According to DFT (PBEsol), BaMgBO3F (space group P-6) has a formation enthalpy of -3.01 eV atom⁻¹.